Computed values

Formula	Symmetry	System	Functional	Remark	Result
amorphous In-Zn oxide (In:Zn = 1:3)	-	In atom (bonded to 5 O; 3.67 Å from the defect) at an O vacancy holding two H (charge 0; as two H on metals; the missing O was bonded to 3 In and 1 Zn; nearest metals In at 1.7 Å, Zn at 2.3 Å, In at 2.4 Å, In at 2.7 Å and In at 3.6 Å)	LAK on r2SCAN geometries	such values missed their lab check, which had only other elements; a learned potential made the glass	¹¹⁵In quadrupolar coupling constant C_Q 256 MHz
diamond-cubic Ge	Fd-3m	Bi on Ge's site next to C on Ge's site, net spin 0 μB at charge +1 and 1 μB at charge 0	r²SCAN	this method missed its lab check	(+/0) charge transition level above the VBM 0.21 eV; (+/0) charge transition level below the CBM 0.23 eV
AlN(0001) surface with three F atoms per four surface Al atoms	-	surface Al atom (bonded to 3 N, and to C of the adsorbate; 1.8 Å below the adsorbate-free surface's top heavy atom) beside reacted ZnEt2 (split into C2H5Zn (on F) and C2H5 (on Al)), coverage 1.00 per nm²	r2SCAN ΔSCF on r2SCAN+rVV10 geometries	its lab check passed, but had no case like this; the slab has an unscreened polarization field; other products may be lower	relaxation contribution to the Al 2p3/2 chemical shift with respect to the substrate peak 0.08 eV
amorphous-phase Hf2Si2O5N2	-	reaction Si-N + HCl → Si-Cl + H-N of one molecule with one Si-N bond, lowest found in a search over such bonds	PBE0-D3(BJ) on r2SCAN+rVV10 geometries	barely checked against measurements; a learned potential made the glass; probably about 0.2 eV too low, to judge by coupled cluster on molecules; the search is unsure in glasses with a metal; the molecule may have easier ways to react; the attacked bond doesn't fully break	ETS (vs. free gas + empty glass) 0.77 eV
Rh	Fm-3m	interstitial H paired with Ti substituting for Rh, 108-site supercell, 4.27 Å apart, sharing 1 host neighbour, H beside 6 Rh	PBEsol on rescaled r2SCAN geometries	not checked against measurements	binding energy Eb (positive values indicate an attractive interaction) 0.019 eV
monoclinic HfO2	-	(Li_{i} + Ti_{Hf}) complex, net spin 0 μB at charge +1 and 1 μB at charge 0	DD-r2SCAN	-	(+/0) charge transition level above the VBM 3.67 eV; (+/0) charge transition level below the CBM 2.91 eV
amorphous GaZnO_x (Ga/Zn = 5/1)	-	O atom (bonded to 3 Ga; 3.33 Å from the defect) at interstitial H (charge -1; as a hydroxyl; nearest metals Ga at 2.4 Å, Ga at 2.5 Å, Ga at 2.6 Å, Ga at 2.6 Å and Ga at 2.9 Å)	r²SCAN	not checked against measurements; a learned potential made the glass; metals trap two of the electrons; includes a lasting rearrangement of the glass; without the cell's charged background, about 0.2 eV higher per unit of positive charge; with the core hole its sign may differ	initial-state O 1s core-level binding energy shift relative to the O average in the defect-free film 0.29 eV; defect-induced initial-state shift in the O 1s binding energy of the same atom 0.17 eV
ZnInGaO4 (zinc indium gallium oxide)	R3m	P_{Zn}, ordered model, charge +3	HSE06 (partly with r2SCAN force constants) + T-matrix	not checked against measurements; the defect's scattering is probably a little low; a charged defect's resonance can depend on the cell's size; the real, disordered material conducts heat much less well	lowest phonon resonance frequency (sharp or broad resonance) in the scattering phase shifts 2.6 THz
bare Pt(111)	-	Cl atom (in ClH2Si; bonded to Si, and to Pt of the surface) of the adsorbed product of the step SiH2Cl2 → SiH2Cl* + Cl*, coverage 0.94 per nm²	r2SCAN ΔSCF on r2SCAN+rVV10 geometries	not checked against measurements; the program warned about the relaxation's electronic state; the product may have lower forms	ΔBE(Cl 2p3/2) vs. Cl bonded to Si in SiH2Cl2(g) (adsorbate-free surface work function Φ added) -2.03 eV; Cl 2p3/2 BE shift, initial-state part (adsorbate-free surface WF added, reference: Cl bonded to Si in gas-phase SiH2Cl2) 1.00 eV; Cl 2p3/2 BE shift due to final-state effects, referenced to Cl bound to Si in SiH2Cl2 vapor (WF of the adsorbate-free surface added to the BE) -3.03 eV
α-Al2O3	-	Tc_{Al}, charge +1, spin 3/2, about C3 symmetry, nucleus: Al with 6 O at 1.82 to 2.05 Å, 2.72 Å from the atom with the most spin	DD-PBE0 on HSE06 geometries	the isotropic part lacks core polarization	²⁷Al isotropic hyperfine coupling constant 0.09 MHz; axial part b of the aluminum-27 hyperfine interaction (A∥ = A_iso + 2b) 0.76 MHz
Ru(0001)-(2×2) with 0.25 ML of O in hcp sites	-	C atom (bonded to H and 2 C; one of 4 alike) of intact adsorbed NiCp2, coverage 0.99 per nm²	RPBE ΔSCF on r2SCAN+rVV10 geometries	its lab check passed, but had no case like this; partly dissociated, with a bond stretched by over 18%	C 1s binding energy (referenced to the Fermi level, calibrated to one measured line) 283.33 eV
α-AlF3(01-12) with one extra AlF3 formula unit	-	reaction Al* + THF(g) → Al(THF)* at the added Al atom (originally bonded to 5 F), 1.92 nm² cell	r2SCAN+rVV10	not checked against measurements; a state may be metastable	reaction energy of the ligand uptake step -1.16 eV